Calculated properties

ScTaN2 (P6_3/mmc)
functional: PBE
cell volume per atom: 10.8 Å3/atom

K3Bi3O8 (P-3)
functional: r²SCAN+D3
cell volume per atom: 18.2 Å3/atom

ScCuAl (Cmcm)
functional: PBE
cell volume per atom: 16.5 Å3/atom

HfNi2IrB2 (P6_222)
functional: r2SCAN
cell volume per atom: 10.8 Å3/atom